amorphous In-Ga oxide (In:Ga = 1:1), O atom (neighbours Ga at 1.82 Å (which has 4 O), In at 2.07 Å (5 O), In at 2.09 Å (6 O)), defect-free, quenched sample 7; r2SCAN ΔSCF (remark: not checked against measurements; a learned potential made the glass); O 1s XPS binding energy shift vs. the mean over O atoms in the defect-free film 0.09 eV
single O2 molecule on freestanding graphene with a pore formed by removing one six-carbon ring and capping each of the 6 edge atoms with one H, at the equilibrium physisorption geometry; r2SCAN+rVV10; centre-of-mass distance to the sheet's mid-plane 2.32 Å; lateral distance of the center of mass from the defect center 0.55 Å; acute angle between the molecule's axis and the sheet's normal 68 degrees; net Bader charge on the molecule -0.03 e; shortest interatomic distance between the molecule's oxygen and the sheet's hydrogen 2.71 Å; shortest interatomic distance between the molecule's oxygen and the sheet's carbon 3.19 Å
tetragonal STO, point defect Zn_{Ti}, spin magnetic moments of 1 and 0 μB in charge states -1 and -2, respectively; HISS (remark: one charge is never the lowest (negative U); depends on the cell's size; may include a distortion of the host itself); total mass-weighted distortion ΔQ (-1/-2) 3.81 amu^½ Å; largest single-atom relaxation between charge states -1 and -2 0.20 Å
Ge(100)(2×1) with two H atoms per dimer (one on each Ge), etch step (*Ge)2(*GeH)Ge(OCH3) + H2O(g) → (*Ge)2Ge(OCH3)(OH) + *GeH2 (H2O breaking the Ge-Ge dimer bond), 1.28 nm² supercell; rev-vdW-DF2//r2SCAN+rVV10 (remark: not checked against measurements); binding energy of the reactant to the surface (negative if bound) -0.40 eV; product energy minus the sum of the isolated reactant energies -0.07 eV